A neutral sulfur-on-tellurium antisite (S_Te) (site 2 of 3) in Zn6SSe2Te3 (Cm) (24-atom cell) was studied in r2SCAN, where its computed widest gap near the Fermi level equals 1.034 eV and its computed gap between filled and empty levels equals 1.034 eV.
P substituting for S in 2H-TaS2 (P63/mmc) (1 in 16) was studied in HSE06+D3(BJ) (remark: doubtful: the cells may differ in a second way, such as a distortion that only some of them made, so their differences needn't come from the stated change), where its substitution energy equals 2.08 eV.
The (001) face of Pt6Ni5P (Immm) (5.7 Å film) was studied in HSE06 (remark: doubtful: it includes the strain energy of another functional's geometry), where its surface energy equals 1.93 J/m².
Nickel incorporated on the gallium sublattice (Ni_Ga) in MAX-phase V2GaC (1 in 8) was studied in r2SCAN, where its density of states within about 0.4 eV of the Fermi level equals 0.577 states/eV per atom.
Within r2SCAN+rVV10, PdPtSi2S6 (Cm) is found to have a formation energy of -0.69 eV per atom.
The (110) face of MgPd5Ag4 (P4/mmm) (8.9 Å film) was studied in r2SCAN+SOC (remark: doubtful: it includes the strain energy of another functional's geometry), where its surface energy equals 1.25 J/m².
Within PET-MAD-S 1.6 (machine-learned potential), a neutral S-on-Se antisite (site 5 of 5) in Hf5S3Se5Te2 (P3m1) (45-atom cell, from the pure elements) (remark: doubtful: it includes the strain energy of another functional's geometry) is found to have a formation energy of -0.45 eV.
Within PBEsol, the (100) face of PtNi3Al4 (I4/mmm) (10.3 Å film) is found to have a surface energy of 1.65 J/m².